First-principles data

| formula | case | method | remark | pre-reaction complex (PRC) formation energy from the free gas molecule and the empty glass host [eV] |
|---|---|---|---|---|
| a-HfSiO4 | reaction Si-O + HBr → Si-Br + H-O of one molecule with one Si-O bond, at a typical Si–O–Si linkage of 138°, breaking bond 1.62 Å, target Si bonded to 4 O, leaving O to 2 Si | rev-vdW-DF2 on r²SCAN+rVV10 geometries | not checked against measurements; a learned potential made the glass; the search is unsure in glasses with a metal | 0.31 |
| a-C:H with 36 at.% H (modeled as C96H54) | reaction C=C + NH3 → C(NH2)-CH of one molecule with one C=C bond, typical site: r(C=C) = 1.32 Å, attacked C bonded to 3 C, other C bonded to 3 C at 116° and 126° from the double bond | r²SCAN on r²SCAN+rVV10 geometries | not checked against measurements; the glass is a bond-switching model | -0.21 |
| a-Si:H with 10 at.% H (H12Si108 model) | reaction Si-Si + CH3OH → Si-OCH3 + H-Si of one molecule with one Si-Si bond, at one 2.47 Å bond selected for its low-energy transition state, attacked Si coordinated to 4 Si, leaving Si to 4 Si at 102°, 104° and 135° to that bond | r²SCAN on r²SCAN+rVV10 geometries | not checked against measurements; a learned potential made the glass; other bonds change too; some cells of the glass have a lower form | -0.05 |
| a-TeO2 | reaction Te-O + NH3 → Te-NH2 + H-O of one molecule with one Te-O bond, one site chosen for a low-lying TS, d(Te–O) = 1.95 Å, ∠Te–O–Te = 134°, 4 O on the attacked Te, 2 Te on the leaving O | rev-vdW-DF2 on r²SCAN+rVV10 geometries | not checked against measurements; a learned potential made the glass | 0.11 |